At the PBE+D3(BJ) level, substitutional Sb on the Bi site (site 1 of 2) in rhombohedral Bi₃Se₄ (R3̄m, No. 166) (1/12 substitution) shows a lattice constant a of 4.314 Å, a lattice constant c of 36.76 Å, a mean distance from the doped site to its 6 nearest neighbours of 2.915 Å and a change in volume per atom of -0.600 %.

At the PBE level, a neutral Ag antisite on the Sb site (site 2 of 3) in tetragonal CuAgLa₂Sb₄ (P4̄m2, No. 115) (supercell of 32 atoms) shows a density of states within about 0.4 eV of the Fermi level of 0.271 states/eV per atom.

According to PBEsol+D3, a 2D form of rhombohedral GaInS₂ (R3m, No. 160) (2L) (remark: doubtful) has an electron affinity of 4.17 eV.

At the PBE+D2 level, As substituting for Se (next to 3 Sb) in a sheet of GeSb2Se4 (under +2.4% of biaxial strain in its plane, 6.25% As) (remark: doubtful) shows a work function of 5.66 eV.

At the PBE level, the (010) surface plane of orthorhombic Pt₃Sc₂Si₂ (Pbam, No. 55) (8.7 Å thick film) shows a work function of 3.74 eV.

According to PBE, the (100) surface plane of monoclinic PtSnTe₄ (C2/m, No. 12) (16.4 Å thick film) has a work function of 4.42 eV.

At the PBEsol level, the (010) surface plane of orthorhombic Sn₈CdAu (C222, No. 21) (17.7 Å thick film) shows a surface energy of 0.49 J/m2.

According to PBE+D3(BJ), orthorhombic LaTbTe₆ (Amm2, No. 38) (remark: not the ground state) has a net magnetic moment of 0.75 μB/atom.